DFT results

DFT (PBEsol) run on ScMnCuPt (F-43m) finished: bulk modulus = 137 GPa
r2SCAN meta-GGA run on tetragonal Ga2AlN3 (I-4m2) finished: lowest optical phonon at the zone centre (negative if imaginary) = 177.8 cm⁻¹, mean lattice thermal conductivity at 300 K = 125.9 W/(m K), lattice thermal conductivity across the c axis at 300 K = 143.6 W/(m K), mean lattice thermal conductivity at 300 K with a single isotope of each element = 138.8 W/(m K)
HSE06 hybrid DFT run on tetragonal YIn3 (I4/mmm) finished: density of states within about 0.2 eV of the Fermi level = 0.440 states/eV per atom, mean Fermi velocity = 8.832 10⁵ m/s
mTASK run on S (P3221), +3.6% shear strain between [1-100] and [11-20] finished: theoretical band gap = 3.44 eV; vs experiment: unstrained S (Fddd): band gap = 2.6 eV (300 K)
HSE06 hybrid DFT run on tetragonal Hf3ZrRh2 (P4/mmm) finished: volume = 19.0 Å³ per atom
PET-OMat-S (machine-learned potential) run on monoclinic Ta2Ru2NiCo3 (C2/m) finished: formation energy = -0.21 eV per atom
rVV10 run on monoclinic HfTiS3Se (Cm) (remark: doubtful: it relaxed to a cell whose proportions differ from the given one's by over 8%) finished: lowest optical phonon at the zone centre (negative if imaginary) = 26.65 cm⁻¹
rev-vdW-DF2 run on tetragonal indium monobismuthide (P4/nmm) finished: lowest optical phonon at the zone centre (negative if imaginary) = 41.98 cm⁻¹
rVV10 run on monoclinic WTi2S2Se4 (Cm) finished: density of states within about 0.2 eV of the Fermi level = 0.501 states/eV per atom, shear modulus (Hill average) = 22.96 GPa, Young's modulus (Hill average) = 59.25 GPa, Poisson's ratio (Hill average) = 0.290
GFN1-xTB (tight binding) run on tetragonal AgIr7 (P4/mmm) (remark: without LO-TO splitting) finished: highest zone-center phonon = 163 cm⁻¹
r2SCAN meta-GGA run on trigonal Zn7Rh2 (P-31m) finished: phonon-limited resistivity at 300 K = 24.5 μΩ cm
DFT-LDA run on cubic Sr2ZrAlO6 (Fm-3m) finished: density of states within about 0.2 eV of the Fermi level = 0.452 states/eV per atom
HISS run on cubic TaCr2Mn (F-43m) finished: lowest optical phonon at the zone centre (negative if imaginary) = 179.5 cm⁻¹
DFT (PBEsol) run on Ru2NiAl3 (P-3m1), +1.5% biaxial strain in the (0001) plane finished: density of states within about 0.2 eV of the Fermi level = 0.239 states/eV per atom, energy relative to the unstrained cell = 7.410 meV/atom, mean in-plane stress, positive in tension = 6.115 GPa
DFT-LDA run on Ba2MgCd3Sb4 (C222) (remark: doubtful: it includes the strain energy of another functional's geometry) finished: formation energy = -0.56 eV per atom
PET-MAD-S 1.6 (machine-learned potential) run on tetragonal HfZrCN (I4_1md) (remark: without LO-TO splitting) finished: highest zone-center phonon = 573 cm⁻¹